DFT results

We ran GW (G₀W₀@PBE) on Zn4SSe2Te (P3m1) and found that its computed min. direct gap is 1.215 eV.
We ran GGA-PBEsol on TaBiV2O10 (P4) and found that its computed min. direct gap is 1.033 eV.
When Li3Ag3Cl5Br (P3m1) is calculated with r2SCAN meta-GGA, the computed min. direct gap is 2.121 eV.
When TiSi3Ge4 (P-43m) is calculated with GW (G₀W₀@PBE), the computed min. direct gap is 0.883 eV.
When Zn2SSe (Pmc21) is calculated with HSE06 hybrid DFT, the computed min. direct gap is 2.963 eV.
When rutile TiO2 (ε_[001] = -0.8%, uniaxial) is calculated with PBE+U, the computed min. direct gap is 2.166 eV. In the lab, unstrained TiO2 (rutile, P42/mnm) shows a smallest direct gap of 3.2 eV.
When KBe2BO3F2 (R32) (at 5 GPa) is calculated with PBEsol+D3, the computed min. direct gap is 7.205 eV.
We ran HSE06 hybrid DFT on ScAgSe2 (P212121) and found that its computed min. direct gap is 1.697 eV.